Ir_3/α-cristobalite SiO₂(101) with 4.9 single Si–OH groups per nm² (unreacted adsorbed state) was studied in r2SCAN+rVV10 (remark: this method missed its lab check; may include a change of the surface itself; rests on an intact structure that is metastable against reacting with the surface), where its energy of the heaped or upright form less the flat-lying form equals -0.28 eV. Within r2SCAN+rVV10, Al_2 cluster on TiN(111) with O at 100% of the next-layer N sites (unreacted adsorbed state) (remark: this method missed its lab check; an idealized termination) is found to have an energy of the heaped or upright form less the flat-lying form of 1.23 eV.